DFT results

Task: estimate the transition-state theory on ωB97M-V//r2SCAN+rVV10 result for the etch step (*Si)3SiCl + HCl(g) → (*Si)2SiCl2 + *SiH (HCl breaking the Si-Si back bond) on Si(111) with a full layer of H, one on each top Si atom (1.15 nm² cell) (remark: r2SCAN+rVV10 missed its lab check on barriers; a higher saddle may lie on the way; a lower path may exist; other bonds change too).
Answer: log10 of the rate in s⁻¹ at which a free site reacts over the barrier with the gas at 1 Torr, 25 °C -31.0, log10 of the rate in s⁻¹ at which a free site reacts over the barrier with the gas at 1 Torr, 250 °C -16.4, log10 of the rate in s⁻¹ at which a free site reacts over the barrier with the gas at 1 Torr, 600 °C -8.5, log10 k (k in s⁻¹) at 25 °C, starting from the adsorbed state -24.5 and log10 k (k in s⁻¹) at 250 °C, starting from the adsorbed state -8.9

Task: estimate the transition-state theory on ωB97M-V//r2SCAN+rVV10 result for the reaction O-Hf(C5H5)(NMe2)2* + HCOOH → O-Hf(C5H5)(NMe2)(O2CH)* + HNMe2 (co-reactant's ligand exchange; following O-H* + HfCp(NMe2)3 → O-Hf(C5H5)(NMe2)2* + HNMe2; the grafted Hf is bonded to one O of the surface) on silanol-terminated SiO2(101) in the α-cristobalite structure, α_OH = 4.9 OH/nm² (single silanols only) (1.63 nm² cell) (remark: r2SCAN+rVV10 missed its lab check on barriers).
Answer: decadic logarithm of the rate per available site in 1/s, from the gas phase over the barrier, at 1 Torr and 200 °C 4.3, decadic logarithm of the rate per available site in 1/s, from the gas phase over the barrier, at 1 Torr and 300 °C 3.7, decadic logarithm of the rate per available site in 1/s, from the gas phase over the barrier, at 1 Torr and 400 °C 3.4, log10 k (s⁻¹) for barrier crossing from the adsorbed state, 100 °C 11.3, log10 k (s⁻¹) for barrier crossing from the adsorbed state, 200 °C 11.4 and log10 k (s⁻¹) for barrier crossing from the adsorbed state, 300 °C 11.5